DFT results

Sr2GaNbO6 (space group C2/m, no. 12)
functional: r2SCAN meta-GGA
ΔEf: -2.98 eV per atom

RbNbH2Cl8 (space group P-1, no. 2)
functional: r2SCAN+rVV10
ΔEf: -1.40 eV per atom

CrNi9Ga2 (space group P4/mmm, no. 123)
functional: r2SCAN meta-GGA
ΔEf: -0.18 eV per atom

MnAu3Al (space group Cmcm)
functional: r2SCAN meta-GGA
ΔEf: -0.34 eV per atom

Zr4AlAs (space group P4/mcc, no. 124)
functional: r2SCAN meta-GGA
ΔEf: -0.71 eV per atom

Rb4KPu3O12 (space group I4/m, no. 87)
functional: r2SCAN+U
ΔEf: -2.45 eV per atom

CoRuAlGe (space group F-43m, no. 216)
functional: r2SCAN meta-GGA
ΔEf: -0.34 eV per atom

KNaOsO4 (space group I-4, no. 82)
functional: r2SCAN meta-GGA
ΔEf: -1.45 eV per atom

La2RuGa2 (space group C2/m, no. 12)
functional: r2SCAN meta-GGA
ΔEf: -0.59 eV per atom

BaHgF6 (space group R-3m, no. 166)
functional: r2SCAN meta-GGA
ΔEf: -2.25 eV per atom

Zr4Mn3Rh (space group Pmmm, no. 47)
functional: r2SCAN meta-GGA
ΔEf: -0.20 eV per atom

NiSnCl6 (space group P-31c, no. 163)
functional: r2SCAN+U+rVV10
ΔEf: -1.11 eV per atom